First-principles data

Crystal; Space group; Case; Method; Remark; Result
AlN(0001), with NH2 on three in four of the top Al atoms and NH3 on the rest; -; reaction NH2* + Hacac → acac* + NH3 (Hacac = acetylacetone (enol)), 1.00 nm² cell, gas at 10 Pa; transition-state theory on rev-vdW-DF2//r2SCAN+rVV10; "this method missed its lab check on sticking probabilities; an upper limit; from a constrained structure, not a true saddle; the polar slab has an unscreened field; with estimated vibrations"; "log10 of the site-normalized net reaction rate in s⁻¹ at 150 °C, with competing channels neglected -41.0; log10 of the site-normalized net reaction rate in s⁻¹ at 250 °C, with competing channels neglected -33.2; log10 of the site-normalized net reaction rate in s⁻¹ at 350 °C, with competing channels neglected -27.8; log10 of the site-normalized net reaction rate in s⁻¹ at 450 °C, with competing channels neglected -23.9"
amorphous HfO2 surface with an OH density of 6.7 nm⁻²; -; "(cyclopentadienyl)tris(dimethylamido)hafnium adsorbed on a full inhibitor layer of benzenethiol (bound by PhSH + OH* → C6H5S* + H2O; 4.2 per nm²), less one molecule per cell,, slab cell with a surface area of 1.19 nm²"; transition-state theory on ωB97M-V//r2SCAN+rVV10; "not checked against measurements; one patch of a glass that a learned potential made; with estimated vibrations"; "Arrhenius activation energy of molecular desorption at 250 °C 0.98 eV; log10[k_des,mol (s⁻¹)] at 150 °C 7.4; log10[k_des,mol (s⁻¹)] at 250 °C 9.7; log10[k_des,mol (s⁻¹)] at 350 °C 11.2"
a shorted capacitor of polar (Pca21) Hf0.5Zr0.5O2 (001) between NbN(110) electrodes; -; 8 cation planes thick, ordered alloy, rock-salt NbN strained to fit the film, abrupt single-domain model, polarization counted from cubic fluorite; PBEsol on r2SCAN+rVV10 geometries; not checked against measurements; E_⊥ in the film (normal to the film plane, negative if opposing P) -6.9 MV/cm
the aqueous reaction H3PO4 + Hf(OH)3(NHHf(OH)3) → P(O)(OH)2(OHf(OH)3) + Hf(OH)3(NH2); -; undissociated molecules at 1 mol/L in pure water, no explicit solvent; r2SCAN-D4/SMD//B3LYP-D4; checked against only a few measurements; reaction free energy at 25 °C -84.6 kJ mol⁻¹
5-layer stack of WS2 in AbA CaC BcB CaC AbA stacking; -; stacking sequence read from the bottom up, capital letters denote anions; r2SCAN+rVV10; -; "fixed lattice constant (a = a_monolayer) 3.173 angstrom; potential step (top vacuum minus bottom vacuum) 0.0 mV; 2D sheet polarization normal to the plane (positive toward the top) 0.000 pC/m"
initially clean Ge(100)-p(2×2) with buckled dimers after adsorption of 7.8 Br atoms per nm²; -; A = 1.28 nm² per surface cell; r2SCAN+rVV10; a rebuilt layer, which a real surface needn't reach; number of cleaved back bonds in the supercell 3
zinc-blende gallium(III) arsenide; -; V_Ga defect, charge -1, spin 1, about C3v symmetry, nucleus: Ga with 4 As at 2.46 to 2.48 Å, 2.46 Å from the atom with the most spin, mean of 6 alike; PBEsol on HSE06 geometries; probably depends on the cell's size; net unpaired spin inside the atomic Voronoi polyhedron 0.023 electrons
tetragonal polymorph of Hf0.5Zr0.5O2 (P42/nmc) with cerium replacing 12.5% of the host cations; -; fully relaxed, single Hf14Zr14Ce4O64 SQS; r2SCAN+rVV10; -; crystal volume per cation-sublattice site 34.09 Å³
transfer of (CH3)3CNH from adsorbed Mo((CH3)3CNH)(NH2) to the Mo/N-terminated β-Mo2N(001) surface to leave adsorbed Mo(NH2); -; -; r2SCAN+rVV10//rev-vdW-DF2; "this method puts whole depositions too far uphill; the program warned about an electronic state"; reaction energy at infinite separation of the adsorbed species 0.79 eV
gas-phase reaction Al(CH3O)(CH3)2 → Al(CH3O) + C2H6; -; -; PBE0-D3(BJ); not checked against measurements; "Δ_rH(298 K) 106.8 kJ mol⁻¹; entropy of reaction at 298 K and 1 bar 106 J/(mol K)"
monoclinic (P21/c) phase of HfO2 doped with Ce at 6.25% of cation sites in a planar arrangement filling adjacent cation layers in sequence, perpendicular to the polar phase's c axis; -; σ = 0, Hf30Ce2O64 supercell; HSE; not checked against measurements; "shortest pseudocubic lattice parameter 5.155 angstrom; length of the middle pseudocubic axis 5.192 angstrom; max(a_pc, b_pc, c_pc) 5.333 angstrom"
wurtzite GaN; P63mc; Mg on Ga's site next to a vacancy of Ga, charge -1, spin 3/2, about C1 symmetry, nucleus: Mg with 4 N at 2.01 to 2.06 Å, part of the defect, 2.01 Å from the atom with the most spin; PBEsol on HSE06 geometries; -; "magnesium-25 quadrupole coupling constant eQV_zz/h 4.63 MHz; net unpaired spin inside the atomic Voronoi polyhedron 0.003 electrons"
gas-phase ion-pair formation e⁻ + Ir(acac)(C2H4) → Ir(acac)⁻ + C2H4⁺ + e⁻; -; acac: acetylacetonato; ωB97M-V//ωB97X-D3(BJ); "not checked against measurements; a ground state's spin is unsure"; thermochemical threshold E_th(0 K) 11.98 eV
bare (110) face of tungsten; -; "reaction [S]* + Mo(NMe2)4 → NMe2* + [S]Mo(NMe2)3* (Mo(NMe2)4 = tetrakis(dimethylamido)molybdenum) at a full inhibitor layer of butanethiol (bound by BuSH → C4H9* + S* + ½ H2; 2.7 per nm²), surface cell area 1.48 nm², p = 10 Pa"; transition-state theory on rev-vdW-DF2//r2SCAN+rVV10; "not checked against measurements; from a constrained structure, not a true saddle; the top may be a constrained point on the way into the layer; with estimated vibrations"; "Arrhenius parameter E_a for the rate constant from the adsorbed state at 250 °C 0.95 eV; log10(k/s⁻¹) from the adsorbed state at 250 °C 2.9; base-10 logarithm of the reverse rate coefficient in s⁻¹ at 250 °C 8.4; base-10 logarithm of the per-site forward rate in s⁻¹ at 250 °C, assuming no reverse reaction -4.2"
aqueous complexation reaction [Zr(OH)2(H2O)6]2+ + C2H4O2 = [Zr(C2H3O2)(OH)(H2O)6]2+ + H2O; -; ligand, in any protonation state: acetate; LC-ωPBE-D3(BJ)/SMD//B3LYP-D4 with no outer waters; not checked against measurements, and ωB97M-V/SMD's mean absolute error on binding constants is 8.1 log units; log10 equilibrium constant (25 °C) 1.9
polar orthorhombic (Pca21) HfO2 with Er on 6.25% of the cation sites and compensating vacancies on 1.56% of the O sites; -; stress-free, one quasi-random Hf30Er2O63 cell, uniform polarization reversal through the tetragonal structure; HSE06 on r2SCAN+rVV10 geometries; "not checked against measurements; the tetragonal structure is distorted"; polarisation switching barrier 61.3 meV per formula unit
zinc-blende boron monophosphide; No. 216; H_P defect; r2SCAN with HSE06 band edges; a charge may not be stable; "transition level ε(1+/2+) measured from the VBM 0.02 eV; transition level ε(1+/2+) measured down from the CBM 1.94 eV"
OH/NH-covered β-Si3N4(0001), with 6.0 OH nm⁻² and 6.0 NH nm⁻²; -; reaction O-H* + Mo(NMe2)4 → O-Mo(NMe2)3* + HNMe2 (Mo(NMe2)4 = tetrakis(dimethylamido)molybdenum), surface cell area 1.50 nm², p = 10 Pa; transition-state theory on HSE06-D3(BJ)//r2SCAN+rVV10; "r2SCAN+rVV10 missed its lab check on sticking probabilities; from a constrained structure, not a true saddle; the slab has a lower form; with estimated vibrations"; "Arrhenius parameter E_a for the rate constant from the adsorbed state at 250 °C 0.55 eV; log10(k/s⁻¹) from the adsorbed state at 250 °C 4.6; base-10 logarithm of the reactive sticking coefficient, 250 °C -4.8"
oxygen vacancy near the a-Al2O3/a-InGaZn4O7 interface; -; distance to interface 1 = 5.0 Å, in a-InGaZn4O7, nearest neighbors 1 × Ga, 3 × Zn; HSE; "one site in one model; the glass itself may hold the carrier; includes a wider rearrangement of the stack; a lower structure may be missing; this method missed its lab check"; "thermodynamic charge-state transition energy (+2/0) measured from the valence band top of amorphous InGaZn4O7 1.86 eV; trap depth below the conduction band of amorphous InGaZn4O7, +2/0 transition 0.61 eV; thermodynamic charge-state transition energy (+2/0) measured from the valence band top of amorphous Al2O3 1.58 eV; trap depth below the conduction band of amorphous Al2O3, +2/0 transition 3.86 eV"
an isolated pair of neutral Ne and Lu atoms; -; lowest electronic state found, head-on collision, by centre-of-mass energy; scalar-relativistic MP2; not checked against measurements; "closest-approach distance at 1 eV 2.108 angstrom; closest-approach distance at 3 eV 1.762 angstrom; closest-approach distance at 10 eV 1.472 angstrom; closest-approach distance at 30 eV 1.216 angstrom; closest-approach distance at 300 eV 0.709 angstrom; closest-approach distance at 1000 eV 0.505 angstrom"
reaction Mo(cyclo[C(CH2CH2)CHCHCHCH])(EtCp)* → Mo(EtCp)* + cyclo[C(CH2CH2)CHCHCHCH]* on Mo(110); -; -; harmonic transition-state theory on optB88-vdW//rev-vdW-DF2; the same calculation in rev-vdW-DF2 missed its lab check on barriers; "log₁₀ of the forward rate constant k_f (s⁻¹) at 200 °C 8.6; log₁₀ of the forward rate constant k_f (s⁻¹) at 300 °C 9.5; log₁₀ of the forward rate constant k_f (s⁻¹) at 400 °C 10.1; base-10 logarithm of the per-site reverse rate constant in s⁻¹ at 300 °C and unit coverages 8.4"
amorphous InZnO_x (In/Zn = 1/2); -; "O atom (bonded to 1 In and 3 Zn; 3.37 Å from the defect) at an O vacancy (charge 0; the missing O was bonded to 2 In and 2 Zn; nearest metals In at 2.0 Å, Zn at 2.0 Å, Zn at 2.1 Å, In at 2.4 Å and Zn at 3.4 Å)"; r²SCAN; "such values missed their lab check; a learned potential made the glass; it may ionize in a larger cell"; "NQCC C_Q for ¹⁷O 1.40 MHz; asymmetry parameter η of the electric field gradient tensor 0.77"
initially clean rutile TiO2(110) with 1.7 adsorbed HF molecules per nm²; -; A = 1.15 nm² per surface cell; HSE06//r2SCAN+rVV10; "a rebuilt layer, which a real surface needn't reach; sensitive to the slab's thickness"; "valence-band maximum (VBM) of the upper half-slab on the absolute vacuum scale -8.69 eV; lowest empty level of the top half of the slab, measured from vacuum -4.81 eV"
amorphous InGaZnO_x (In/Ga/Zn molar ratio 1/1/4); -; O atom (bonded to 2 In and 2 Zn at 2.04 to 2.18 Å), pristine, quenched model 1; LAK on r2SCAN geometries; "such values missed their lab check; a learned potential made the glass; the sign means little, as η is near 1"; NQCC C_Q for ¹⁷O -2.53 MHz
amorphous InGaZnO4; -; "Ga atom (bonded to 5 O; 3.53 Å from the defect) at an O vacancy holding one H (charge +1; as H on metal; the missing O was bonded to 2 In, 1 Ga and 1 Zn; nearest metals Ga at 2.0 Å, In at 2.3 Å, Zn at 2.3 Å, In at 2.4 Å and Zn at 3.3 Å)"; HSE06 on r2SCAN geometries; "such values missed their lab check; a learned potential made the glass"; nuclear quadrupole coupling constant C_Q of ⁷¹Ga -20.2 MHz
reaction cyclo[C(CHC)CHCHCHCH]* → CHCHCHC(CH)CHC* on Ru(0001) precovered with 3.9 O per nm²; -; lateral cell area: 1.02 nm²; r2SCAN+rVV10//rev-vdW-DF2; "not checked against measurements; the layer rearranges into a higher form than its reference, and a lower one may exist"; reaction energy at infinite separation of the adsorbed species 0.65 eV
indium-doped 4H-SiC (P6_3mc) containing 1.0×10²¹ cm⁻³ of substitutional In_C (2.08% of that sublattice); -; periodic supercell, dopant charge state q = 0, h site next to 4 Si, undoped r2SCAN cell parameters, site point group 3m, SOC not included; HSE06 on r2SCAN geometries; "not checked against measurements; another form is close in energy, and other methods may prefer it; one dopant per cell can't show mixed charge states"; number of mobile carriers per dopant in the bands of the host 0.00
atomic O adsorbed on InP(100)-(2×2), ending in P dimers with one H each; -; coverage 0.72 per nm²; rev-vdW-DF2//r2SCAN+rVV10; "not checked against measurements; a bond of the surface opens"; "ΔE_ads (negative means binding) -5.55 eV; ΔE_ads relative to ½ O2(g) -2.47 eV"
reactant complex of the gas-phase protolysis MnCp2 + N2H4 → Mn(NH2NH)Cp + CpH; -; sextet; ωB97X-D3(BJ); a ground state's spin is unsure; S − ΣS(free reactants) at 298 K, 1 bar -144.8 J/(mol K)
SrTiO3 (perovskite, 4 f.u.) with Mg-for-Ti substitution (×1) and O vacancy (×1); -; most stable configuration found, fully relaxed, Pm symmetry, pseudocubic a ≤ b ≤ c, clamped single-domain values at 0 K; GGA-PBEsol; "the same calculation in r2SCAN+rVV10 missed its lab check; a very soft mode makes the permittivity uncertain along one axis; the cell is polar, so this may be a frozen ferroelectric's response; omits the quantum motion that keeps real SrTiO3 non-polar"; "minimum principal static relative permittivity 74.4; second-largest principal static dielectric constant 122; largest principal zero-frequency dielectric constant 228"
C (carbon); No. 227; V_C–H_i complex, charge -1, C3v symmetry, local vibrational mode: the highest of 2, mainly a stretch of C-H; r²SCAN; -; "harmonic wavenumber ν̃ 3072 cm^-1; harmonic vibrational frequency of the deuterated defect (H → D) 2259 cm^-1; harmonic wavenumber for ¹²C → ¹³C isotopic substitution at a site 1.07 Å from the H atom of the defect 3063 cm^-1"
Mo5Si3 (pentamolybdenum trisilicide); No. 140; V_Mo-V_Si divacancy; RPBE; "the same calculation in r2SCAN missed its lab check on diffusion in compounds; a lower path may exist"; "migration barrier in the basal plane 2.80 eV; basal-plane diffusion activation energy Q, E_f + E_m, stoichiometric composition at 300 °C 5.12 eV; basal-plane migration barrier relative to the lowest metastable state on the path 1.82 eV; c-axis migration barrier 1.87 eV; activation energy for diffusion along c (formation + migration), stoichiometric crystal at 300 °C 4.19 eV"